{"formula": "antipolar Pbca phase of ZrO₂ with Lu substituted on 6.25% of the cation sites and 1.56% of the O sites vacant for charge compensation", "case": "coherent with the (001) plane of the polar phase at 0% biaxial strain, in its own most stable orientation, one SQS supercell (Zr₃₀Lu₂O₆₃)", "xc": "r2SCAN", "remark": "not checked against measurements", "total energy difference with respect to the Pca2_1 ferroelectric film [meV per formula unit]": -4.4}
{"formula": "adsorbed atomic N on an α-cristobalite SiO₂(101) slab with 4.9 OCH₃ groups per nm²", "case": "0.61/nm² coverage", "xc": "r2SCAN+rVV10", "remark": "not checked against measurements; at best metastable, as a reacted form is lower in r2SCAN+rVV10", "E_ads (negative for stable adsorption) [eV]": -0.09, "ΔE_ads relative to ½ N₂(g) [eV]": 4.70}
{"formula": "isolated Zn adatom at the A step of stepped Al(111) (square microfacet)", "xc": "transition-state theory on RPBE with r2SCAN+rVV10's prefactor", "remark": "the same calculation in r2SCAN+rVV10 missed its lab check on barriers; only a scale, as the barrier is under 3 kT", "downhill hop rate across the step edge, per path, 250 °C [s⁻¹]": 2.1e+11, "downhill hop rate across the step edge, per path, 400 °C [s⁻¹]": 3.5e+11}
{"formula": "3C-SiC", "sg": "F-43m", "case": "Co on Si's site, 3C polytype, charge -2, spin 3/2, about Td symmetry", "xc": "HSE06", "sum of C atomic spin populations [electrons]": 0.34, "sum of Co atomic spin populations [electrons]": 2.46, "sum of Si atomic spin populations [electrons]": 0.20}
{"formula": "gaseous Bi(OMe)", "case": "name: methoxobismuth", "xc": "G0W0@ωB97X-D3(BJ)//ωB97X-D3(BJ)", "remark": "not checked against measurements", "E_B of occupied level 1 (numbered from the HOMO, degenerate levels grouped) [eV]": 7.9, "E_B of occupied level 2 (numbered from the HOMO, degenerate levels grouped) [eV]": 8.3, "E_B of occupied level 3 (numbered from the HOMO, degenerate levels grouped) [eV]": 10.0, "E_B of occupied level 4 (numbered from the HOMO, degenerate levels grouped) [eV]": 10.3, "E_B of occupied level 5 (numbered from the HOMO, degenerate levels grouped) [eV]": 10.6, "E_B of occupied level 6 (numbered from the HOMO, degenerate levels grouped) [eV]": 13.8}
{"formula": "amorphous oxide with a metal composition of In:Ga:Zn = 2:3:1", "case": "O atom (bonded to 1 Ga and 2 Zn; 2.91 Å from the defect) at interstitial H (charge -1; as H on metal; nearest metals In at 1.7 Å, Zn at 2.7 Å, Zn at 2.9 Å, Ga at 3.3 Å and Ga at 3.8 Å)", "xc": "r2SCAN", "remark": "not checked against measurements; a learned potential made the glass; usually not the lowest form at this charge; includes a lasting rearrangement of the glass; without the cell's charged background, about 0.2 eV higher per unit of positive charge; with the core hole its sign may differ", "initial-state O 1s core-level binding energy shift relative to the O average in the defect-free film [eV]": -0.84, "defect-induced initial-state shift in the O 1s binding energy of the same atom [eV]": -0.36}
{"formula": "sinoite (disilicon dinitride oxide)", "case": "Sc_Si center, charge +1, spin 1, about C1 symmetry, nucleus: Si with 1 O at 1.61 Å and 3 N at 1.71 to 1.75 Å, 1.75 Å from the atom with the most spin", "xc": "r2SCAN on HSE06 geometries", "remark": "the isotropic part lacks core polarization", "isotropic hyperfine constant a(²⁹Si) [MHz]": 14.3, "anisotropic part b of the silicon-29 hyperfine interaction (where A∥ = a + 2b) [MHz]": -0.22}
{"formula": "SiO₂ on a Si(001) substrate (model #2)", "case": "Si dangling bond (backed by three Si, a centre of the Pb family) near the interface, 1.1 Å into the Si from interface 1, total charge +1, reaction: Si-H → bare Si + H in a nearby bond", "xc": "HISS", "remark": "one path at one site in one model; the same calculation in HSE06 missed its lab check", "backward barrier [eV]": 0.85}
{"formula": "Cp2MoH2(ads) → CpMoH2(ads) + Cp(ads) on Mo(321) with 10.8 H/nm² preadsorbed", "case": "A = 1.67 nm²", "xc": "harmonic transition-state theory on r2SCAN+rVV10//rev-vdW-DF2", "remark": "the same calculation in rev-vdW-DF2 missed its lab check on clean surfaces' barriers; an adsorbate's ring lies on the surface, and has nearly left its metal; may be too fast, as any rise to the separated fragments isn't counted", "log10(k_f/s⁻¹) at 200 °C": 12.2, "log10(k_f/s⁻¹) at 300 °C": 12.3, "log10(k_f/s⁻¹) at 400 °C": 12.3}
{"formula": "Pt at the coincidence interface of Ru(0001) with β-Si3N4(0001)", "case": "most stable site, one solute atom per 1.58 nm², matched at 25:3 surface cells, rotated by 30°, Si3N4 strained by 2.6% and 2.6%", "xc": "r2SCAN", "remark": "an idealized interface, with no sites tried inside the Si3N4", "shortest Pt-Si distance from the solute [Å]": 2.24, "shortest Pt-Ru distance from the solute [Å]": 2.60, "shortest Pt-N distance from the solute [Å]": 3.03, "Pt solute charge from Bader analysis [e]": -1.10, "Voronoi volume of the Pt solute [Å³]": 13.9}
{"formula": "silicon vacancy close to the interface between a SiO₂ overlayer and 4H-SiC(112̄0)", "case": "in 4H-SiC, 5.3 Å from interface 1, site coordinated by 4 C", "xc": "HSE06", "remark": "one site in one model; the defect moves or rebonds away from this site; this method missed its lab check", "C1̄3 Fermi contact hyperfine constant A_iso of the most spin-polarized atom, charge state +1 [MHz]": 117.9}
{"formula": "a shorted capacitor of polar (Pca21) Hf0.5Zr0.5O2 (001) between Ti-ended TiN(111) electrodes", "case": "8 cation planes thick, ordered alloy, rock-salt TiN strained to fit the film, abrupt single-domain model, polarization counted from cubic fluorite, with 1/6 O added for each outermost cation at its top interface, polarized toward the top interface", "xc": "PBEsol on r2SCAN+rVV10 geometries", "remark": "the same calculation in HSE06 missed its lab check; sensitive to spin", "φ_Bn at the interface where P points from the electrode into the film [eV]": 0.80, "electron SBH at the interface on the head side of the polarization vector [eV]": 0.62}
{"formula": "Rh (rhodium)", "sg": "Fm3̄m", "case": "(111) cleavage with Sb replacing Rh atoms at the fracture plane, Sb coverage 4.0 atoms nm⁻² or 1 per 4 primitive 1×1 cells, no net cell charge, cleavage through a 2.19 Å interlayer gap", "xc": "r2SCAN+rVV10 on r2SCAN geometries", "remark": "the same calculation in r2SCAN missed its lab check", "change in relaxed cleavage energy per antimony atom (energy of segregation from the crystal to the cleaved surface, negative means embrittlement) [eV]": -1.58, "relative change in relaxed cleavage energy compared with the pristine crystal [%]": -19.0}
{"formula": "reaction TiCpNCl3* → TiCpCl3* + N* on N/Ti-terminated TiN(100)", "xc": "harmonic transition-state theory on optB88-vdW//rev-vdW-DF2", "remark": "the same calculation in rev-vdW-DF2 missed its lab check on barriers; an adsorbed state has a lower form, perhaps behind a barrier; no saddle was found on the path", "300 °C reverse rate constant per site at unit coverages, log10(k/s⁻¹)": 10.1}
{"formula": "rock-salt Al₀.₇₅Sc₀.₂₅N co-doped with 4.17 at.% Mg and 4.17 at.% Hf (cation basis)", "case": "fully relaxed, single Al₃₂Sc₁₂Hf₂Mg₂N₄₈ SQS", "xc": "HSE06 on r2SCAN+rVV10 geometries", "remark": "not checked against measurements", "VBM position with the wurtzite VBM as zero, anion-aligned [eV]": 0.94, "conduction band edge position relative to the wurtzite conduction band edge, aligned at the anions [eV]": -0.66}
{"formula": "Si0.5Ge0.5(100)-(2×1), with one Cl on each dimer atom", "case": "etch step (*Si)GeCl3 + *Ge-Cl → *Si + *Ge + GeCl4(g) (GeCl4 leaving, with a neighbour's Cl; once the site has reacted with 2 Cl2), at the Ge that starts bonded to Cl at 2.18, Cl at 2.18, Cl at 2.19, Cl at 2.78 and Si at 2.53 Å, whose 2.53 Å bond breaks, 1.22 nm² cell", "xc": "r2SCAN+rVV10", "remark": "this method missed its lab check on barriers; a higher saddle may lie on the way; includes the strain of a crowded layer; may include the relief of strain in an etched pit; one random arrangement of the alloy; the saddle covers only a later part of the step; the saddle covers only part of the step", "E(TS) − E(adsorbed products) [eV]": 0.72}
{"formula": "Hf₀.₅Zr₀.₅O₂:Sr (3.12 cat%) in the monoclinic P21/c phase with compensating V_O on 1.56% of sites", "case": "coherent with the (001) plane of the polar phase at -3% biaxial strain, in its own most stable orientation, one SQS supercell (Zr₁₆Hf₁₅SrO₆₃)", "xc": "HSE06 on r2SCAN+rVV10 geometries", "remark": "not checked against measurements", "energy of the highest filled state with respect to the polar Pca2_1 film's, with the anions as the alignment reference [eV]": -0.08, "conduction-band-minimum shift from the polar Pca21 film's value, anion-aligned [eV]": -0.05}
{"formula": "Nb (niobium)", "sg": "Im3̄m", "case": "Sb diffusing by the vacancy mechanism, on the Nb sublattice, in a pair with one Nb vacancy", "xc": "r2SCAN", "remark": "not checked against measurements", "migration energy for three-dimensional diffusion [eV]": 0.79, "maximum saddle-point energy of the dopant-moving jumps, with the lowest dopant–vacancy pair as zero [eV]": 0.76, "binding energy of the solute–vacancy pair (positive values mean binding) [eV]": 0.41}
{"formula": "otherwise H-covered 2×1 surface of diamond(001)", "case": "reaction NH3(g) → NH2* + H* (dissociative adsorption) at the two atoms of one dimer (bare C and bare C), surface supercell of 1.01 nm²", "xc": "transition-state theory on RPBE//r2SCAN+rVV10", "remark": "r2SCAN+rVV10 missed its lab check on barriers", "log10 of the reaction rate per free site in s⁻¹ from the gas at 1 Torr and 700 °C": -2.4, "log10 of the reaction rate per free site in s⁻¹ from the gas at 1 Torr and 900 °C": -1.5, "log10 of the reaction rate per free site in s⁻¹ from the gas at 1 Torr and 1100 °C": -0.8}
{"formula": "near-interfacial V_O defect with one F atom added, a-La₂O₃ on a-SiO₂", "case": "z = 2.4 Å into amorphous La₂O₃, with z = 0 at interface 1", "xc": "r2SCAN", "remark": "one site in one model; a lower structure may be missing; not checked against measurements", "fluorine binding energy (positive when bound, relative to the free atom) for E_F at the top of the valence band of amorphous La₂O₃ [eV]": 4.62, "binding energy of F relative to a free F atom (positive if bound), Fermi level at midgap of amorphous La₂O₃ [eV]": 6.49}
{"formula": "first intermediate in the aqueous oxidation of the Si-Ge bond of SiF3-Ge(GeH3)3 (a cluster model of SiGe) by peracetic acid", "case": "3 further explicit waters, etchant at 1 mol/L, multistep oxidation; at this point: adduct", "xc": "ωB97M-V/SMD//B3LYP-D4", "Wiberg bond index of the Si–Ge bond to the leaving group": 0.83, "central Si atomic charge (IAO) [e]": 1.70, "IAO partial charge of the leaving germanium atom [e]": -0.23, "WBI of the newly formed Si–O bond": 0.49}
{"formula": "alpha-Al2O3", "sg": "R-3c", "case": "Y on Al's site next to Zn on Al's site, charge -1, atom: Y with 6 O at 2.04 to 2.33 Å, part of the defect", "xc": "r2SCAN", "ground-state q_Bader(Y) [e]": 2.18}
{"formula": "aqueous conversion of [La(C6H4O2)(OH)(H2O)4] (distorted pentagonal bipyramidal, singlet, ligand bound by 2 phenolic O) to [La(C6H4O2)(OH)(H2O)3] (trigonal prismatic, singlet, ligand bound by 2 phenolic O)", "case": "balanced by liquid water; ligand, in any protonation state: catecholate", "xc": "PBE0-D3(BJ)/SMD//B3LYP-D4 with no outer waters", "remark": "not checked against measurements", "Gibbs energy change under standard-state conditions at 25 °C [kJ/mol]": -12.5}
{"formula": "Ni3Si", "sg": "Pm-3m", "case": "Cd migration by the vacancy mechanism, on Ni's site, paired with a vacancy of Ni", "xc": "PBEsol on r2SCAN geometries", "remark": "the same calculation in r2SCAN missed its lab check; an upper bound", "diffusion activation energy at constant vacancy concentration [eV]": 0.82}
{"formula": "hydroxylated (0001) slab of wurtzite ZnO (bridging OH: 5.6 nm⁻²)", "case": "surface Zn atom (bonded to 4 O; 1.2 Å below the adsorbate-free surface's top heavy atom; one of 3 alike) beside reacted B2H6 (rearranged), adsorption density 0.92 nm⁻²", "xc": "PBEsol ΔSCF on r2SCAN+rVV10 geometries", "remark": "its lab check passed, but had no case like this; the slab has an unscreened polarization field; the slab's own field lowers the top's lines by roughly 0.2 eV against the substrate's; its calibration, in a metal, may not carry over; other products may be lower", "Zn 2p3/2 binding energy (referenced to the vacuum level of the adsorbate-free surface, calibrated to one measured line) [eV]": 1024.48}
{"formula": "gas-phase reaction Ti(CH₃O)₃Cl + CH₃OH → Ti(CH₃O)₄ + HCl", "xc": "PW6B95-D3(BJ)//ωB97X-D3(BJ)", "remark": "the same calculation in ωB97M-V missed its lab check on activation energies; the saddle lies below the separated products", "ΔH‡ (298 K, singlet path, vs. separated reactants) [kJ/mol]": 11.9}
{"formula": "layered hexagonal phase of AlN containing calcium at 16.7% and silicon at 16.7% of the cation sites, constrained to stay flat", "case": "on a wurtzite-phase (0001) template at -1% epitaxial strain, single quasirandom Al₃₂Ca₈Si₈N₄₈ supercell", "xc": "r2SCAN+rVV10", "remark": "the same calculation in HSE06 missed its lab check", "computed electronic band gap (counting any defect levels) [eV]": 2.33}
{"formula": "non-polar orthorhombic (Pbcn) HfO2 with La on 6.25% of the cation sites and compensating vacancies on 1.56% of the O sites", "case": "clamped to the polar phase's (001) plane at -3% biaxial strain, in its own lowest orientation, one quasi-random Hf30La2O63 cell", "xc": "HSE06 on r2SCAN+rVV10 geometries", "remark": "not checked against measurements", "energy of the highest filled state with respect to the polar Pca2_1 film's, with the anions as the alignment reference [eV]": -0.25, "conduction-band-minimum shift from the polar Pca21 film's value, anion-aligned [eV]": -0.69}
{"formula": "SiH3N(CH3)2 adsorbed on Si-terminated NbSi2(10-12) precovered with 3.9 CH3O per nm²", "case": "1.53 nm² cell", "xc": "rev-vdW-DF2", "remark": "an adsorbed state may be short-lived", "maximum Si-H bond length within the adsorbate [Å]": 1.90}
{"formula": "c-silicon", "case": "Ga_Si–Se_Si pair, charge 0, spin 1/2, about C3v symmetry, nucleus: Si with 4 Si at 2.35 to 2.36 Å, 3.86 Å from the atom with the most spin, mean of 3 alike", "xc": "DD-PBE0 on HSE06 geometries", "remark": "probably depends on the cell's size; the isotropic part lacks core polarization", "isotropic hyperfine constant a(²⁹Si) [MHz]": -9.55, "anisotropic part b of the silicon-29 hyperfine interaction (where A∥ = a + 2b) [MHz]": -0.64}
{"formula": "aqueous cleavage of the Si-H bond of SiH-H on an edge of a ten-atom cage cut from silicon and capped with H, as on a (100) face (a cluster model of silicon) by HF2⁻ with NH4⁺", "case": "1 M pre-complexed etchant, +3 explicit H2O, associative route", "xc": "ωB97M-V/SMD//B3LYP-D4", "remark": "this method missed its lab check; the change with temperature is unreliable", "Δ‡G at 80 °C (greatest increase from the reactants or any preceding local minimum) [kJ/mol]": 94.4, "log10 of the pseudo-first-order Eyring rate constant per bond in s⁻¹ at 80 °C and 1 mol/L preassociated etchant": -1.1}
{"formula": "cubic SrTiO3 (Pm-3m) with Cl on 2.08% of the O sites (1.0×10²¹ cm⁻³)", "case": "periodic array of neutral dopants, at the undoped r2SCAN lattice", "xc": "r2SCAN", "remark": "not checked against measurements; forms that distort the whole host were lower", "SOC-induced change in E_F − E_CBM (undoped host, rigid-band approximation, same electron concentration) [eV]": 0.010}